Calculated properties

Crystal	Space group	System	Theory	Remark	Result
monoclinic FeRuGa	P2_1/m, #11	-	PBEsol	-	density 9.944 g/cm³; mean distance to the nearest neighbour 2.507 Å
tetragonal FeAu9Zn2	P4/mmm, #123	-	PET-OMat-S (machine-learned potential)	-	volume 17.1 Å³ per atom
Li2MnCl4	I-42m	-	SOGGA	-	net moment 0.71 μB per atom
orthorhombic NaBa2Sr2B3N6	Fmmm, #69	in the NaSr2Pb2B3N6 lattice	r²SCAN	-	mean electron mass 0.40 electron masses
triclinic C8H6N2O2Se4	P-1, #2	-	r2SCAN+D3(BJ)	-	computed band gap 0.84 eV
CaPuO4	R-3m	-	PBEsol	-	volume 12.3 Å³ per atom
BaSrCa2Zn4Ge4	C2/m	-	LDA	-	energy of formation -0.57 eV per atom
gamma-MoC	P-6m2	-	LDA	-	density of states within about 0.2 eV of the Fermi level 0.209 states/eV per atom; mean Fermi velocity 5.793 10⁵ m/s
monoclinic Fe2CoMn3	P2/m, #10	-	HSE12s	-	net moment 0.00 μB per atom
monoclinic TaW2Mo8	C2/m, #12	-	LDA	-	density of states within about 0.4 eV of the Fermi level 0.558 states/eV per atom
rhombohedral Ti2Co3Al	R-3m, #166	-	r²SCAN	without LO-TO splitting	top optical phonon 524 cm⁻¹
OsSe2Br12	C2/m	-	rVV10	-	volume 30.6 Å³ per atom